Calculated properties

Ir5Pt in P4/mmm, (110) surface, 7.7 Å film | DFT (r2SCAN) | surface energy: 3.0 J/m²
ZrSc3Ge2C2 in P3m1, trigonal, point defect Mg_Sc (site 1 of 3), 1 in 12 | SOGGA11 (remark: doubtful: it includes the strain energy of another functional's geometry) | substitution energy: 1.9 eV
CuAgMg in P4/nmm, tetragonal | PET-MAD-S 1.6 (machine-learned potential) | lowest optical phonon at the zone centre (negative if imaginary): 82.64 cm⁻¹
Rb2PuCl6 in P-3m1, (10-10) surface, 12.5 Å film | DFT-PBEsol | electron affinity: 4.8 eV